Ga dangling bond (two As and one O neighbours) near the interface of Al2O3 on Ga-terminated GaAs(001), 0.8 Å into the GaAs from interface 1, the upper cation-terminated (001) face of GaAs against Al2O3, total charge 0, reaction: among the atoms of Ga-H + HF, a step that breaks Ga-H, Al-O, Al-O, O-Al and F-H and forms Ga-O, O-Al, O-Al, Al-F, Al-F, Al-O, Al-O and H-H by RPBE + transition-state theory with a kT/h prefactor (remark: one path at one site in one model; a more direct path may be much lower; the products have a lower arrangement; not checked against measurements) -> log10 of the zero-point-corrected reverse rate per second (at 125 °C) -3.8, log10 of the zero-point-corrected reverse rate per second (at 400 °C) 3.2
ordinary C–C bond in the vicinity of the interface of SiO2 with the polar surfaces of 4H-SiC (model 4), 1.1 Å into the 4H-SiC from interface 1, the Si face, (0001), of 4H-SiC against SiO2, total charge +1, reaction: among the atoms of C-H-C, a step that breaks C-H and forms C-C and O-H by r²SCAN + transition-state theory with a kT/h prefactor (remark: one path at one site in one model; a more direct path may be much lower; the products have a lower arrangement; not checked against measurements) -> log10 of the zero-point-corrected reverse rate per second (at 125 °C) 1.5, log10 of the zero-point-corrected reverse rate per second (at 400 °C) 6.4